Calculated properties

a free-standing (110) film of 4 cation layers cut from tetragonal (P42/nmc) ZrO2 (indexed on a 3.6 × 3.6 × 5.2 Å cell, in-plane lattice relaxed, with areas as cut, bare, held to its symmetry) was studied in r²SCAN+rVV10 (remark: not checked against measurements; keeps its phase only while its symmetry is held), where its surface energy per unit area (mean of both faces) equals 2.27 J m⁻², its energy above the bulk monoclinic (P21/c) polymorph equals 998.3 meV per cation and its absolute electrostatic potential energy difference between the vacuum regions on either side of the slab equals 0.00 eV.
Within r²SCAN+rVV10//rev-vdW-DF2, the reaction SiCl2N(C(CH3)(NCH3))(CH3)* → Me-amd* + SiCl2* on Ni-terminated δ-Ni2Si(100) (axes b < a < c) (Me-amd: N,N'-dimethylacetamidinate) (remark: the same calculation in rev-vdW-DF2 missed its lab check) is found to have an activation energy from the adsorbed reactant of 0.33 eV.
Within r²SCAN+rVV10//rev-vdW-DF2, the Langmuir-Hinshelwood step hfac* + N2H4* → Hhfac* + NH2NH* on Ir(111) (Hhfac: hexafluoroacetylacetone (enol), hfac: hexafluoroacetylacetonate) (remark: not checked against measurements) is found to have a ΔE_rxn (species adsorbed separately) of -0.37 eV.
Within B2GP-PLYP-D3(BJ)//ωB97X-D3(BJ), gaseous SiH3(NHMe) (name: (methylamino)silane) (remark: not checked against measurements) is found to have a vertical ionisation energy (VIE) of 9.12 eV and an adiabatic ionization energy (AIE) of 8.60 eV.
A Zn atom (neighbours O at 1.86, 1.87 and 1.94 Å; nearest metal Zn at 2.78 Å; 2.64 Å from the defect) at interstitial H (charge 0; as H on metal; nearest metals Zn at 1.7 Å, Zn at 2.6 Å, Ga at 2.9 Å, Ga at 3.2 Å and Zn at 3.3 Å) in a-InGaZnO (In:Ga:Zn = 1:2:1) was studied in r²SCAN (remark: a learned potential made the glass; the structure isn't a minimum in HSE06; the isotropic part lacks core polarization; this form is never the stable one in HSE06), where its ⁶⁷Zn isotropic hyperfine parameter A_iso equals -16.8 MHz, its principal value of A(⁶⁷Zn) with the smallest magnitude equals -16.3 MHz, its intermediate-magnitude principal value of the ⁶⁷Zn hyperfine tensor equals -16.6 MHz and its largest-magnitude principal component of the zinc-67 hyperfine interaction equals -17.5 MHz.
Within optB88-vdW//r²SCAN+rVV10, the reaction [C4H9O3P]H* + RuO4 → [C4H9O3P]ORuO2(OH)* at a full inhibitor layer of butylphosphonic acid (bound by BuPO3H2 → PC4H10O3* + ½ H2; 5.6 per nm²) on bare TiN(100) (1.78 nm² cell) (remark: not checked against measurements; an unconfirmed saddle; its electronic state is in doubt; the adsorbed precursor is ionized, so this holds only at about one per cell) is found to have a reaction barrier from the adsorbed state of 1.45 eV.
An Ag interstitial defect (Ag_i) in wurtzite ZnO (P6_3mc, #186) was studied in HSE06 (remark: a lower state may be missing; this method missed its lab check), where its most positive stable charge state equals 1 e and its lower end of the stable charge-state range equals 0.00 e.
Within r²SCAN, Al-site Na (NaAl) in Al3 N4 Y1 (Cm, #8) (atomically ordered alloy, substitution at the 2a Wyckoff site, 4 neighbouring N atoms, average site–N distance 1.95 Å) is found to have a d_min(Na–N), q = 0 of 2.18 Å, an off-center displacement of Na (charge state 0) of 0.61 Å, a d_min(Na–N), q = -1 of 2.23 Å, an off-center displacement of Na (charge state -1) of 0.22 Å, a d_min(Na–N), q = -2 of 2.25 Å and an off-center displacement of Na (charge state -2) of 0.10 Å.
Si–H bond scission by OH⁻(aq) in the SiGe model cluster SiH(GeH3)F–H (plus 3 explicit H2O, etchant conc. 1 M, proceeding associatively) was studied in r²SCAN-D4/SMD//B3LYP-D4 (remark: this method missed its lab check; the change with temperature is unreliable; rough, as its top isn't a saddle), where its log10 of the Eyring rate constant per bond (s⁻¹) at 80 °C and 1 M etchant equals 6.8.
The V_Nb–H complex in N1 Nb1 (P-6m2, #187) (H coordination: 2 Nb + 4 N) was studied in r²SCAN, where its ħω_min of the three H normal modes (frozen host) equals 112 meV, its second-lowest of the three local vibrational mode energies of H (host atoms fixed) equals 181 meV and its highest of the three localised-mode energies of hydrogen (frozen host) equals 213 meV.
Hf1 Ni2 Si2 (I4/mmm, #139) (at the r2SCAN equilibrium geometry) was studied in HSE06 + Boltzmann transport with a constant mean free path (remark: the same calculation in r2SCAN missed its lab check), where its apparent carrier concentration from the magnitude of the mean Hall coefficient at 295 K equals 8.94 ×10²² cm⁻³ and its Hall mobility μH at 295 K per nanometer of mean free path equals 0.711 cm²/Vs.
Sc(Me-amd)Cp2 adsorbed on Al/Sc-terminated Al3Sc(111) (Me-amd: N,N'-dimethylacetamidinate) was studied in rev-vdW-DF2, where its adsorption-induced change in zero-point energy equals 0.04 eV, its net Bader charge of the adsorbate equals -0.10 e, its ΔWF on adsorption, 2.03 nm² per adsorbate equals -0.85 eV and its highest unscaled harmonic adsorbate frequency ω_max equals 3150 1/cm.
Ti-site W in amorphous Ti35Al15N50 (average over sites) was studied in PBEsol on r²SCAN geometries (remark: not checked against measurements; a learned potential made the glass; some hops differ from the host atom's; sites were chosen for an easy hop of the host's atom), where its impurity–vacancy binding energy with a neighboring V_Ti (positive values mean attraction) equals 0.02 eV and its activation energy offset from titanium self-diffusion by vacancy hopping (migration energy difference minus vacancy binding energy) equals 0.08 eV.
the aqueous reaction HF + GeHF2(GeH3) → GeF3(GeH3) + H2 (undissociated molecules at 1 mol/L in pure water, no explicit solvent) was studied in LC-ωPBE-D3(BJ)/SMD//B3LYP-D4 (remark: checked against only a few measurements; the continuum hydrates HF too weakly), where its change in Gibbs energy on reaction at 25 °C equals -41.8 kJ mol⁻¹.
Within r²SCAN+rVV10//rev-vdW-DF2, MoOI2(ads) → MoI2(ads) + O(ads) on the Mo(110) surface (remark: the same calculation in rev-vdW-DF2 missed its lab check; the saddle has no imaginary mode on a rigid slab) is found to have an activation energy from the adsorbed reactant of 0.14 eV.
An F atom (in C4HF6; bonded to C; F-C 1.34 Å; one of 4 alike) of reacted hexafluorobutadiene (turned into C4HF6 (with H from the slab, on Ru)) on Ru(0001), with a full layer of H in fcc hollows (coverage 0.99 per nm²) was studied in PBEsol ΔSCF on r²SCAN+rVV10 geometries (remark: its lab check passed, but had no case like this; other products may be lower), where its F 1s binding energy (referenced to the Fermi level, calibrated to one measured line) equals 686.99 eV.